[DFT-r2SCAN] HfZrO4 [P21/c, no. 14]: ρ_calc = 7.27 g/cm3, ΔE vs. competing phases = 52 meV atom⁻¹, cohesive energy = 7.62 eV atom⁻¹